DFT results

* GaN, substitutional silicon impurity at the nitrogen site, neutral spin-1/2 defects at 1×10²⁰ cm⁻³, direction-averaged: PBEsol (partly with r²SCAN force constants) + T-matrix and Boltzmann transport (remark: the same calculation in r2SCAN missed its lab check; leaves out scattering by the defect's spin or reorientation; the change in the bonds probably reaches beyond the atoms calculated; from a small supercell, whose images affect the defect strongly) lattice thermal conductivity at 300 K (with only the defect's mass change) 219 W/(m K), lattice thermal conductivity at 300 K (with only the defect's force-constant change) 76.4 W/(m K)
* InN, substitutional hafnium impurity at the indium site, q = +1, defect density 1×10²⁰ cm⁻³, without phonon-carrier scattering: HSE06 (partly with r²SCAN force constants) + T-matrix and Boltzmann transport (remark: the same calculation in r2SCAN missed its lab check on dopants that give free carriers; the defect's scattering is probably a little low) lattice thermal conductivity at 300 K (perpendicular to c) 102 W/(m K), lattice thermal conductivity at 300 K (along c) 106 W/(m K)
* cubic BAs, substitutional sulfur impurity at the arsenic site, uncharged, spin moment 1 μ$_B$ per defect, 1e20 defects per cm³: r²SCAN + T-matrix and Boltzmann transport (remark: this method missed its lab check; leaves out scattering by the defect's spin or reorientation) lattice thermal conductivity at 300 K (free paths limited by boundaries to 20 nm) 19.5 W/(m K), lattice thermal conductivity at 300 K (free paths limited by boundaries to 100 nm) 53.3 W/(m K), lattice thermal conductivity at 300 K (free paths limited by boundaries to 1000 nm) 105 W/(m K)
* InAs, substitutional gold impurity at the indium site, defect conc. 1E20/cm³, zero charge, 2 unpaired e⁻: HSE06 (partly with r²SCAN force constants) + T-matrix and Boltzmann transport (remark: the same calculation in r2SCAN missed its lab check; leaves out scattering by the defect's spin or reorientation; from a small supercell, whose images affect the defect strongly) lattice thermal conductivity at 300 K (with only the defect's mass change) 19.7 W/(m K), lattice thermal conductivity at 300 K (with only the defect's force-constant change) 10.1 W/(m K)
* corundum (Al$_2$O$_3$), substitutional hafnium impurity at the aluminum site, q = -1, defect density 1×10²⁰ cm⁻³, without phonon-carrier scattering, orientational average: HSE06 (partly with r²SCAN force constants) + T-matrix and Boltzmann transport (remark: the same calculation in r2SCAN missed its lab check on dopants that give free carriers; the defect's scattering is probably a little low; may not be converged in the phonon mesh) lattice thermal conductivity at 300 K (with only the defect's force-constant change) 27.8 W/(m K)
* 4H-SiC, substitutional rhenium impurity at the silicon site, hexagonal Si position in the 4H lattice, charge q = +1, 2 unpaired e⁻, free-carrier scattering omitted, directional avg.: PBEsol (partly with r²SCAN force constants) + T-matrix and Boltzmann transport (remark: the same calculation in r2SCAN missed its lab check on dopants that give free carriers; the defect's scattering is probably a little low; leaves out scattering by the defect's spin or reorientation; rough, as it's largely extrapolated to long waves; from a small supercell, whose images affect the defect strongly) lattice thermal conductivity at 300 K (1e21 defects/cm³) 35.8 W/(m K)
* ZnO, substitutional silver impurity at the zinc site, q = -1, defect density 1×10²⁰ cm⁻³, without phonon-carrier scattering, orientational average: PBEsol (partly with r²SCAN force constants) + T-matrix and Boltzmann transport (remark: the same calculation in r2SCAN missed its lab check on dopants that give free carriers; the defect's scattering is probably a little low; rough, as an atom is too loosely held to be harmonic) lattice thermal conductivity at 300 K (free paths limited by boundaries to 20 nm) 8.42 W/(m K), lattice thermal conductivity at 300 K (free paths limited by boundaries to 100 nm) 14.5 W/(m K), lattice thermal conductivity at 300 K (free paths limited by boundaries to 1000 nm) 20.2 W/(m K)
* zinc-blende AlP, boron interstitial, q = +1, defect density 1×10²⁰ cm⁻³, without phonon-carrier scattering: HSE06 (partly with r²SCAN force constants) + T-matrix and Boltzmann transport (remark: the same calculation in r2SCAN missed its lab check on dopants that give free carriers; the defect's scattering is probably a little low; from a small supercell, whose images affect the defect strongly) lattice thermal conductivity at 300 K (free paths limited by boundaries to 20 nm) 10.5 W/(m K), lattice thermal conductivity at 300 K (free paths limited by boundaries to 100 nm) 20.2 W/(m K), lattice thermal conductivity at 300 K (free paths limited by boundaries to 1000 nm) 32.4 W/(m K)
* rhombohedral ZnInGaO$_4$ in R3m, No. 160, substitutional arsenic impurity at the oxygen site, ordered model, neutral defect with 1 unpaired electron, O site with 1 Ga and 3 Zn nearest neighbors, isotropic average: r²SCAN + T-matrix and Boltzmann transport (remark: this method missed its lab check; leaves out scattering by the defect's spin or reorientation; the real, disordered material conducts heat much less well) lattice thermal conductivity at 300 K (1e17 defects/cm³) 23.9 W/(m K), lattice thermal conductivity at 300 K (1e18 defects/cm³) 23.6 W/(m K), lattice thermal conductivity at 300 K (1e19 defects/cm³) 21.0 W/(m K), lattice thermal conductivity at 300 K (1e20 defects/cm³) 13.7 W/(m K)
* AlSb, oxygen interstitial, charge state 0, 1×10²⁰ defects per cm³: r²SCAN + T-matrix and Boltzmann transport (remark: this method missed its lab check; rough, as an atom is too loosely held to be harmonic) lattice thermal conductivity at 300 K (free paths limited by boundaries to 20 nm) 4.67 W/(m K), lattice thermal conductivity at 300 K (free paths limited by boundaries to 100 nm) 9.92 W/(m K), lattice thermal conductivity at 300 K (free paths limited by boundaries to 1000 nm) 17.4 W/(m K)
* rutile SnO$_2$, lithium interstitial, q = +1, defect density 1×10²⁰ cm⁻³, without phonon-carrier scattering, orientational average: r²SCAN + T-matrix and Boltzmann transport (remark: this method missed its lab check on dopants that give free carriers; the defect's scattering is probably a little low) lattice thermal conductivity at 300 K (with only the defect's force-constant change, as if it had no mass) 40.2 W/(m K)
* MgO, substitutional antimony impurity at the magnesium site, q = -1, defect density 1×10²⁰ cm⁻³, without phonon-carrier scattering: PBEsol (partly with r²SCAN force constants) + T-matrix and Boltzmann transport (remark: the same calculation in r2SCAN missed its lab check on dopants that give free carriers; may not be converged in the phonon mesh) lattice thermal conductivity at 300 K (with only the defect's mass change) 43.8 W/(m K)